Simulation summary

Formula	Symmetry	System	Theory	off-centre shift of iron relative to the lattice site [Å]
rutile SnO2	P42/mnm	Fe on Sn's site, charge -1, 5 unpaired electrons	r2SCAN	0.00
cubic AlSb	-	Fe incorporated on the Al sublattice (Fe_Al), uncharged, 5 unpaired e⁻	r2SCAN	0.00